First-principles data

CHCHCHCHCCCHCH* → CHCHCCCHCH* + C₂H₂* over the Si-terminated (011) facet of IrSi (b < a < c) by RPBE//rev-vdW-DF2 (remark: not checked against measurements) -> reaction energy (each species adsorbed separately) -0.16 eV